DD-PBE0 on HSE06 geometries predicts that a pair made of interstitial H and a vacancy on the Al sublattice in wurtzite AlN (charge +1, spin 3/2, about Cs symmetry, nucleus: Al with 4 N at 1.87 to 1.88 Å, 1.88 Å from the atom with the most spin, mean of 2 alike, the higher in isotropic coupling's size of 2 such) (remark: a state with opposed spins is lower; the ground state is unsure; the isotropic part lacks core polarization) has an isotropic hyperfine parameter a for ²⁷Al of -9.45 MHz and a ²⁷Al dipolar hyperfine coupling b (A_∥ = a_iso + 2b) of 0.37 MHz.
a collision-limit estimate on CCSD(T)//PBE0-D3(BJ) predicts that the gas-phase reaction WO2Cl2 → WO2Cl + Cl (remark: not checked against measurements) has a log10 of the upper limit to the high-pressure-limit rate constant (s⁻¹) at 200 °C of -30.8, a log10 of the upper limit to the high-pressure-limit rate constant (s⁻¹) at 300 °C of -22.4 and a log10 of the upper limit to the high-pressure-limit rate constant (s⁻¹) at 400 °C of -16.5.
HSE06 on r²SCAN geometries predicts that Fd-3m Ge_(1−x)Bi_x with x = 1.85% (8.1×10²⁰ substitutional Bi atoms per cm³) (periodically repeated neutral dopants, lattice constants fixed at the undoped r2SCAN values, no SOC, L-point conduction band edge) (remark: this method missed its lab check) has a Burstein–Moss shift of the undoped host at the same electron concentration in the rigid-band approximation of 0.502 eV, an optical mass for the same number of electrons added to the frozen bands of the undoped host of 0.176 mₑ and an unscreened plasma energy E_p for an equal density of conduction electrons in the frozen band structure of the undoped crystal of 2.52 eV.
ωB97X-D3(BJ) predicts that gaseous SnH3(SiH3)⁺ (doublet, cation of: trihydrido(silyl)tin) has a zero-point vibrational energy of 1.180 eV, a lowest vibrational frequency in the harmonic approximation of 93 1/cm and a maximum harmonic vibrational wavenumber of 2327 1/cm.
HSE06-D3(BJ)//r²SCAN+rVV10 predicts that the reaction O-Sn(NMe2)3* + OH → O-Sn(NMe2)2(NMeCH2)* + H2O (hydrogen abstraction by a radical; following O-H* + Sn(NMe2)4 → O-Sn(NMe2)3* + HNMe2; the grafted Sn is bonded to one O of the surface) on α-cristobalite SiO₂(101) surface with a single-silanol density of 4.9 nm⁻² (cell cross-section 1.63 nm² parallel to the surface) (remark: not checked against measurements; the surface has already gained unpaired spins) has an adsorption energy before reaction, E(adsorbed) − E(separated) of -1.93 eV.
G₀W₀@r²SCAN + r²SCAN relaxation energies predicts that interstitial Al in c-Si (remark: a charge may not be stable; a lower state may be missing; not converged with the cell's size; not checked against measurements) has a transition level ε(2+/1+) measured from the VBM of 0.35 eV. In experiments on Si (Fd-3m), the defect level above the valence band is 0.17 eV (for Al, interstitial Al, double donor, second donor level (+/++)).
optB88-vdW//r²SCAN+rVV10 predicts that the reaction N-H* + MoCl5 → N-MoCl4* + HCl at a full inhibitor layer of hexafluoroacetylacetone (enol) (bound by Hhfac + NH2* → C5HO2F6* + NH3; 1.7 per nm²) on non-crystalline Si₃N₄ with 4.3 surface NH₂ and 4.3 surface NH per square nanometer (cell footprint 1.16 nm²) (remark: not checked against measurements; its edge-sharing tetrahedra may be unusually reactive; one patch of a glass that a learned potential made; the slab has a lower form) has a transition-state energy relative to the separated reactants of 0.63 eV, an energy barrier with respect to the adsorbed state of 1.43 eV, a ΔE_TS = E_TS(with inhibitor) − E_TS(without inhibitor), best site on each surface of 1.65 eV, a reaction energy to the adsorbed products, relative to the separated reactants of 0.26 eV and an E(separated products) − E(separated reactants) of 0.06 eV.
one-shot HSE06 on r²SCAN+rVV10 orbitals and geometries predicts that a freestanding HfO₂ membrane with (100) faces and 6 cation layers, derived from the centrosymmetric Pbcn polymorph (ε_∥ = +1.5% (biaxial), both faces clean, (hkl) in the 4.9 × 5.7 × 5.2 Å setting) (remark: not checked against measurements; the k-mesh can miss a band edge) has a χ (bulk CBM, two-surface average) of 2.50 eV.
optB88-vdW//r²SCAN+rVV10 gives the reaction Ru(dmbd)(CO)2* + H2 → Ru(dmbd)(CO)(H2)* + CO on amorphous TiO2 with 4.1 OH per nm², carrying the product of Ru(dmbd)(CO)3 → Ru(dmbd)(CO)2* + CO (1.46 nm² cell) (remark: not checked against measurements; one patch of a glass that a learned potential made; the ligand could probably leave far faster unaided) an energy barrier with respect to the adsorbed state of 1.78 eV and a transition-state energy relative to the separated reactants of 1.53 eV.
r²SCAN + SOC gives SrIn4 [C2/m] (r2SCAN structure, axes b < c < a) a ρ_0λ from the directionally averaged conductivity in the constant-mean-free-path approximation of 26.0 ×10⁻¹⁶ Ω m².
r²SCAN-D4/SMD//B3LYP-D4 predicts that the aqueous reaction HF + H8O7Si5 (SMILES O[Si]12O[SiH2]O[SiH](O[SiH2]O1)O[SiH2]O2) → H9FO7Si5 (SMILES O[SiH2]O[SiH]1O[SiH2]O[Si](O)(F)O[SiH2]O1) (1 M undissociated species in pure water, implicit solvent only) (remark: checked against only a few measurements; the continuum hydrates HF too weakly) has a Δ_rG(25 °C) of -19.0 kJ mol⁻¹.
ωB97M-V//r²SCAN+rVV10 with a CCSD(T) cluster correction predicts that the reaction H2(g) + Cl* → H* + HCl(g) (exchange with a surface group; the two bonds swap partners) at a surface Sn atom next to Ge on Cl-covered Ge(001)-2×1 (cell cross-section 2.56 nm² parallel to the surface) (remark: not checked against measurements) has an adsorption energy before reaction, E(adsorbed) − E(separated) of -0.05 eV, an E(separated products) − E(separated reactants) of 0.61 eV, an E(adsorbed products) − E(separated reactants), before desorption of 0.43 eV and an energy of desorption of the gaseous product of 0.18 eV.